- CaO8PuV2 (space group I-4m2, #119): r2SCAN+U Pu 6d orbital occupancy per atom 1.3, centre of gravity of the occupied Pu 6d states with respect to the top of the valence band -3.07 eV, Pu 5f orbital occupancy per atom 4.6, centre of gravity of the occupied Pu 5f states with respect to the top of the valence band -1.23 eV, V 3d orbital occupancy per atom 2.9, centre of gravity of the occupied V 3d states with respect to the top of the valence band -3.10 eV
- Ir3La6Pt (space group P2_1/m, #11): r2SCAN Pt 5d orbital occupancy per atom 9.0, platinum 5d band centre (filled states only, Fermi level at zero) -3.22 eV
- O21P6Ta2Zn (space group P2_1/c, #14): r2SCAN Zn 3d orbital occupancy per atom 10, centre of gravity of the occupied Zn 3d states with respect to the top of the valence band -2.71 eV, Ta 5d orbital occupancy per atom 2.3, centre of gravity of the occupied Ta 5d states with respect to the top of the valence band -5.24 eV, P 3p orbital occupancy per atom 1.1, centre of gravity of the occupied P 3p states with respect to the top of the valence band -5.77 eV
- MoNi3P2 (space group Pmc21): r2SCAN Mo 4d orbital occupancy per atom 5.6, molybdenum 4d band centre (filled states only, Fermi level at zero) -3.19 eV, Ni 3d orbital occupancy per atom 8.8, nickel 3d band centre (filled states only, Fermi level at zero) -2.47 eV, P 3p orbital occupancy per atom 3.7, phosphorus 3p band centre (filled states only, Fermi level at zero) -5.82 eV
- BaCo6Ga12 (space group R-3m, #166): r2SCAN Ga 4p orbital occupancy per atom 2.2, gallium 4p band centre (filled states only, Fermi level at zero) -3.70 eV
- Ag2InSe4Te (space group I-4m2, #119): r2SCAN Ag 4d orbital occupancy per atom 9.8, silver 4d band centre (filled states only, Fermi level at zero) -3.91 eV, In 5s orbital occupancy per atom 1.2, indium 5s band centre (filled states only, Fermi level at zero) -5.64 eV, In 5p orbital occupancy per atom 1.5, Te 5s orbital occupancy per atom 1.9
- RuSc2 (space group I4/mmm, #139): r2SCAN Sc 3d orbital occupancy per atom 1.8, scandium 3d band centre (filled states only, Fermi level at zero) -1.95 eV, Ru 4d orbital occupancy per atom 7.5, ruthenium 4d band centre (filled states only, Fermi level at zero) -2.45 eV
- Cu3InSc4 (space group R-3m, #166): r2SCAN Sc 3d orbital occupancy per atom 1.9, scandium 3d band centre (filled states only, Fermi level at zero) -1.82 eV, Cu 3d orbital occupancy per atom 9.7, copper 3d band centre (filled states only, Fermi level at zero) -3.26 eV, In 5s orbital occupancy per atom 1.3, indium 5s band centre (filled states only, Fermi level at zero) -6.12 eV
- MnP2W (space group P6_3/mmc, #194): r2SCAN W 5d orbital occupancy per atom 5.2, tungsten 5d band centre (filled states only, Fermi level at zero) -3.62 eV, Mn 3d orbital occupancy per atom 5.8, manganese 3d band centre (filled states only, Fermi level at zero) -2.79 eV, P 3p orbital occupancy per atom 3.7, phosphorus 3p band centre (filled states only, Fermi level at zero) -4.80 eV
- PbNpF6 (space group Fm-3m): r2SCAN+U Pb 6s orbital occupancy per atom 1.9, centre of gravity of the occupied Pb 6s states with respect to the top of the valence band -5.03 eV, Pb 6p orbital occupancy per atom 0.6, centre of gravity of the occupied Pb 6p states with respect to the top of the valence band -4.47 eV, Np 6d orbital occupancy per atom 1.1, centre of gravity of the occupied Np 6d states with respect to the top of the valence band -4.15 eV
- CoTaSe4 (space group Pmn21): r2SCAN+rVV10 Co 3d orbital occupancy per atom 7.7, cobalt 3d band centre (filled states only, Fermi level at zero) -2.09 eV, Ta 5d orbital occupancy per atom 3.8, Se 4p orbital occupancy per atom 4.3, selenium 4p band centre (filled states only, Fermi level at zero) -3.48 eV
- MnTi4(PO4)6 (space group R-3): r2SCAN+U O 2p orbital occupancy per atom 5.0, centre of gravity of the occupied O 2p states with respect to the top of the valence band -3.16 eV